{"compound": "interstitial H in a non-crystalline In-Sn-Zn mixed oxide (In:Sn:Zn = 4:1:1 by moles of metal)", "system": "simulation cell of 150 atoms, sample ID 6", "method": "HISS + transition-state theory with r²SCAN prefactors", "remark": "a learned potential made the glass; the activation energy is too high, to judge by measurements on In-Ga-Zn oxides", "log10 of the defect diffusion coefficient in cm²/s for charge state +1 at 100 °C": -22.9, "log10 of the defect diffusion coefficient in cm²/s for charge state +1 at 200 °C": -18.1, "log10 of the defect diffusion coefficient in cm²/s for charge state +1 at 300 °C": -15.0, "log10 of the defect diffusion coefficient in cm²/s for charge state +1 at 400 °C": -12.8}
{"compound": "Ir(111) with one fcc-bound O atom per four top-layer Ir atoms (2×2 periodicity)", "system": "Ti atom (in I3Ti; bonded to 3 I, and to O and 2 Ir of the surface) of reacted TiI4 (split into I3Ti (on Ir and O) and I (on Ir)), at a coverage of 0.98/nm²", "method": "r²SCAN ΔSCF on r²SCAN+rVV10 geometries", "remark": "not checked against measurements; other products may be lower; less sure for a transition metal in a compound", "core-level Ti 2p3/2 binding-energy shift (relative to Ti bonded to 4 I in gaseous titanium tetraiodide, after adding the adsorbate-free surface's work function) [eV]": -2.30, "initial-state part of the Ti 2p3/2 shift (relative to Ti bonded to 4 I in gaseous titanium tetraiodide, after adding the adsorbate-free surface's work function) [eV]": -0.20, "final-state (screening) part of the Ti 2p3/2 shift (relative to Ti bonded to 4 I in gaseous titanium tetraiodide, after adding the adsorbate-free surface's work function) [eV]": -2.10}
{"compound": "β-trisilicon tetranitride", "space_group": "P63/m", "system": "carbon–vacancy complex (C_{Si}–V_{N}), N sublattice position coordinated by 3 Si atoms, mean separation 1.74 Å, total spin magnetization 0 μB (charge state -1), 1 μB (charge state -2), metastable state of the -2 defect", "method": "hybrid DFT (HSE06)", "(2-/-) charge transition level above the VBM [eV]": 5.46, "(2-/-) charge transition level below the CBM [eV]": 0.31}
{"compound": "the gas-phase dissociation Hf(NMe2)3(OAc)⁺ → Hf(NMe2)2(OAc)⁺ + NMe2", "method": "ωB97M-V//ωB97X-D3(BJ)", "remark": "not checked against measurements", "dissociation energy at 0 K [eV]": 2.22}
{"compound": "BAs (F-43m) with 3.12% of the B atoms replaced by Be (1.1×10²¹ cm⁻³)", "system": "neutral dopants in a periodic supercell, undoped r2SCAN lattice parameters, without SOC", "method": "LAK on r²SCAN geometries", "remark": "not checked against measurements", "E_VBM − EF [eV]": 0.371, "conduction band edge energy measured from the Fermi level [eV]": 2.025}
{"compound": "m-zirconium(IV) oxide", "system": "yttrium–hydrogen complex (Y_{Zr}–H_{i}), charge -1, spin 1/2, about C1 symmetry, nucleus: Zr with 7 O at 2.14 to 2.26 Å and 1 H at 2.35 Å, with the most spin", "method": "PBEsol on HSE06 geometries", "remark": "not checked against measurements; this charge is never the stable one; the sign means little, as η is near 1", "quadrupolar coupling constant of ⁹¹Zr [MHz]": 6.70}
{"compound": "amorphous Ga-Zn oxide (Ga:Zn = 2:1)", "system": "O atom (bonded to 2 Ga and 1 Zn at 1.82 to 1.97 Å) (the higher in coupling of 2 such), defect-free, quenched sample 8", "method": "LAK on r²SCAN geometries", "remark": "such values missed their lab check; a learned potential made the glass", "¹⁷O quadrupolar coupling constant C_Q [MHz]": 5.56}
{"compound": "Si–Si scission by aqueous NH4⁺/HF2⁻ in SiH2(OH)-SiH3 (Si cluster model)", "system": "reactants plus 3 explicit H2O, preformed etchant complex conc. 1 M, associative mechanism", "method": "ωB97M-V/SMD//B3LYP-D4", "remark": "this method missed its lab check; no saddle was found, so a constrained structure stands in for it", "ΔE_elec of TS1 (Si–F formation, 2 H transfers) vs. separated reactants [kJ mol⁻¹]": 24.6}
{"compound": "reaction CH3* → CH2* + H* on Al-terminated γ-TiAl(110) precovered with 10.2 CH3 per nm²", "system": "simulation cell of 1.37 nm² in the surface plane", "method": "harmonic transition-state theory on r²SCAN+rVV10//rev-vdW-DF2", "remark": "the same calculation in rev-vdW-DF2 missed its lab check on clean surfaces' barriers; the surface itself rearranges; the layer rearranges into a lower form than its reference; the layer has a lower arrangement that the search missed; counts from the reactant's rearranged layer; the top may be too high, as its layer is in a higher form than the reactant's; may include a further rebuilding of the surface; the slab's lower magnetic state isn't used", "log10(k1/s⁻¹), forward step, T = 200 °C": 10.7, "log10(k1/s⁻¹), forward step, T = 300 °C": 11.1, "log10(k1/s⁻¹), forward step, T = 400 °C": 11.4, "log₁₀(k_−1/s⁻¹), reverse step, per site with θ = 1 for each reacting adsorbate, T = 300 °C": -0.8}
{"compound": "all-amorphous Al2O3-on-InGaZnO4 stack", "system": "O atom (bonded to 1 H at 1.00 Å, 1 Ga at 1.90 Å and 1 Zn at 1.95 Å; bonded to the added H; 1.5 Å into the amorphous InGaZnO4 from the interface) at an O vacancy with added 2 H (charge +2; 1.7 Å into the amorphous InGaZnO4 from the interface) in a stack", "method": "HSE06 ΔSCF", "remark": "atoms' shifts narrowly missed their lab check; one small model of the interface", "O 1s BE shift vs. the same atom without the defect [eV]": 2.76}
{"compound": "one Si atom on free-standing graphene with a divacancy rebuilt as three pentagons and three heptagons", "system": "saddle-point configuration for penetration", "method": "r²SCAN+rVV10", "remark": "bonds of the sheet break open", "total spin moment Ms [Bohr magnetons]": 0.00}
{"compound": "dissociation AlH2(Me-amd)* → AlH2* + Me-amd* on the Al/Ru-terminated RuAl(110) surface", "system": "Me-amd: N,N'-dimethylacetamidinate", "method": "rev-vdW-DF2", "remark": "this method puts whole depositions too far uphill", "ΔE of reaction with adsorbates at infinite separation [eV]": 0.82}